r2SCAN predicts that Nd2InTe (neodymium indium telluride) in R-3m has a volume of 33 Å³ per atom. r2SCAN+U predicts that a (3 1 1)-oriented surface of V$_{2}$TiO$_{4}$ in Fd-3m, no. 227 has a surface energy of 1.6 J/m².